| crystal | space group | case | method | computed lowest direct band-gap energy E_dir [eV] |
|---|---|---|---|---|
| Bi2Te2Se | - | sheet, +2% biaxial strain in its plane | LDA | 1.042 |
| Sc2AlN3 | P-3m1 | - | LDA | 1.664 |
| ilmenite-type MnGeO3 | R-3 | +2% strain along the [0001] axis, no transverse cell relaxation | GGA-PBEsol | 1.058 |
| ordered GaTe0.25Se0.75 | P3m1 | +2.4% strain along the [11-20] axis, no transverse cell relaxation | PBE0@PBE | 1.585 |